Computed values

According to r²SCAN, Li2Ag2TiS4 (C222) has a hole effective mass m<sub>h</sub>* harmonically averaged over directions of 0.768 m0.